CuInHfS3 [P21/m] by DFT-r2SCAN -> hole mass along the b-axis 0.77 m0, effective mass of holes in the [101] direction 2.1 m0, hole effective mass along a direction 4° from [10−1] 17 m0
orthorhombic Pd$_{3}$Li$_{2}$O$_{4}$ [#71] by DFT-r2SCAN -> hole effective mass along the a axis 0.27 m0, hole mass along the b-axis 2.5 m0, hole mass parallel to the c-axis 9.4 m0
monoclinic V$_{2}$O$_{4}$H [#6] by r2SCAN+U -> hole mass along the b-axis 3.4 m0, m$_{h}$* (5° from c*) 5.9 m0, effective mass of holes at 5° to the a-axis 6.1 m0
monoclinic NpTlK$_{2}$S$_{4}$ [#10] by r2SCAN+rVV10 -> m$_{h}$ at 2° to [001] 0.62 m0, hole mass along the b-axis 2.2 m0, hole effective mass at 2 degrees from the direction perpendicular to the bc plane 23 m0
orthorhombic AgCs$_{2}$P [#63] by r2SCAN+rVV10 -> hole effective mass along the a axis 0.88 m0, hole mass parallel to the c-axis 1.7 m0, hole mass along the b-axis 3.3 m0
hexagonal FeCaOS [#186] by DFT-r2SCAN -> m* of holes parallel to the (001) plane 14 m0, hole mass parallel to the c-axis 4.5 m0
monoclinic InIBr [#5] by r2SCAN+rVV10 -> hole mass along the b-axis 0.44 m0, hole effective mass along a direction 19° from [101] 0.66 m0, hole effective mass along a direction 6° from [10−1] 0.91 m0
monoclinic Cr$_{2}$CaBa$_{2}$F$_{14}$ [#13] by r2SCAN+U -> hole effective mass along the a axis 6.1 m0, hole mass along the b-axis 22 m0
monoclinic NpAgNa$_{2}$O$_{6}$ [#12] by DFT-r2SCAN (remark: Its Ag is formally divalent, but has no moment here. Opposed spins weren't tried, and may lie lower and have a far wider gap, so this state and its values may be false) -> hole mass along the b-axis 1.6 m0, hole mass parallel to the c-axis 2.2 m0, effective hole mass m$_{h}$ along the reciprocal axis a* 16 m0
rhombohedral RhLiF$_{6}$ [#148] by DFT-r2SCAN -> m* of holes parallel to the (001) plane 33 m0, hole mass parallel to the c-axis 26 m0
NaLiUBr6 [P-31c] by r2SCAN+U -> m* of holes parallel to the (001) plane 8.9 m0, hole mass parallel to the c-axis 21 m0
K2MnSnCl6 [P-1] by r2SCAN+U+rVV10 -> hole effective mass along a direction 12° from [110] 0.87 m0, effective mass of holes at 18° to the a-axis 1.7 m0, m$_{h}$* (2° from c*) 4.9 m0
monoclinic C$_{14}$H$_{19}$BrO$_{4}$ [#4] by r2SCAN+rVV10 -> hole mass parallel to the c-axis 1.5 m0
Mn2Te3O8 [C2/c] by r2SCAN+U -> m$_{h}$ at 9° to [001] 5.7 m0, hole effective mass at 9 degrees from the direction perpendicular to the bc plane 17 m0
monoclinic LaRb$_{3}$F$_{6}$ [#12] by DFT-r2SCAN -> hole effective mass at 2 degrees from the direction perpendicular to the bc plane 2.7 m0
AgAl(SeO4)2 [P-3] by DFT-r2SCAN -> m* of holes parallel to the (001) plane 5.1 m0, hole mass parallel to the c-axis 21 m0